First-principles data

[DFT (LDA)] tetragonal ordered ZnS0.25Se0.5Te0.25 (space group I-42m), -1% uniaxial deformation along [001]: theoretical band gap = 1.28 eV
[DFT-PBEsol] tetragonal B2PAs (space group P-4m2), under biaxial strain of -1.5% in the (100) plane: lowest optical phonon at the zone centre (negative if imaginary) = 243.9 cm⁻¹
[BEEF-vdW] monoclinic SrIrCd2 (space group Cm): density of states within about 0.4 eV of the Fermi level = 0.525 states/eV per atom
[MS2] cubic Mg2PbO4 (space group Fd-3m) (remark: doubtful: it includes the strain energy of another functional's geometry): formation energy = -2.10 eV/atom
[DFT-r2SCAN] Mg3Mo2WRh6 (space group Cmmm): density = 10.02 g/cm³, mean distance to the nearest neighbour = 2.670 Å, lattice constant a = 4.053 Å, lattice constant b = 12.16 Å, lattice constant c = 7.169 Å, mean distance from W to its 12 nearest neighbours = 2.754 Å
[MACE-MPA-0 (machine-learned potential)] cubic ordered Sr3Sn0.5Si0.5O (space group Fm-3m): elastic Debye temperature = 315.6 K
[TASK] Ti4Pt4Ge3Si (space group Amm2): theoretical smallest direct gap = 1.183 eV
[DFT-r2SCAN] orthorhombic KZrF5 (space group Immm): lowest optical phonon at the zone centre (negative if imaginary) = 29.96 cm⁻¹, mean electronic relative permittivity = 1.868, long-wavelength refractive index (mean over directions) = 1.367
[DFT-PBEsol] monoclinic CrCuTe4 (space group P2/m), under biaxial strain of +1.5% in the (100) plane: magnetic moment = 0.43 μB/atom
[PBEsol+SOC] orthorhombic W3Fe (space group Cmmm): magnetic moment = 0.50 μB/atom
[MS-B86bl] orthorhombic VHfTaC3 (space group Imm2): formation energy = -0.63 eV/atom
[DFT-HSE06] AlBAs2 (space group P-4m2): lattice constant a = 3.652 Å, lattice constant c = 10.77 Å, density = 4.340 g/cm³, mean distance to the nearest neighbour = 2.241 Å, shortest distance from B to its first shell of neighbours = 2.154 Å, longest distance from B to its first shell of neighbours = 2.155 Å
[DFT-PBEsol] trigonal Ti4CN3 (space group P-3m1): resistivity at 300 K = 22.1 μΩ cm
[PET-OMAD-S (machine-learned potential)] double perovskite barium zinc tungstate, +3.6% biaxial strain parallel to (110), zero out-of-plane strain: lowest optical phonon at the zone centre (negative if imaginary) = 34.36 cm⁻¹
[DFT-HSE06] rhombohedral V2Mo3 (space group R-3m): formation energy = -0.15 eV/atom
[HSE12s] MoRu3Al2 (space group P4/mmm), on the lattice of MoRu3Si2: lowest optical phonon at the zone centre (negative if imaginary) = 137.0 cm⁻¹